Calculated properties

optB88-vdW predicts that Ga4AlSb3As2 (Imm2) has an energy of mixing from Ga4AlSb5 and Ga4AlAs5 in the Imm2 structure of 17.39 meV/atom.